DFT results

A Ga atom (bonded to 4 O; 2.73 Å from the defect) at an O vacancy (charge +2; the missing O was bonded to 1 In, 1 Ga and 1 Zn; nearest metals Zn at 2.4 Å, In at 2.5 Å, Ga at 2.7 Å, Zn at 3.0 Å and In at 3.2 Å) in amorphous InGaZnO4 of low density (5.53 g/cm³) was studied in r²SCAN (remark: not checked against measurements; a learned potential made the glass; without the cell's charged background, about 0.2 eV higher per unit of positive charge; with the core hole its sign may differ), where its initial-state contribution to the Ga 1s binding energy shift from the average over Ga atoms in the defect-free film equals 0.42 eV and its initial-state Ga 1s core-level binding energy shift relative to the same atom in the defect-free structure equals 0.38 eV.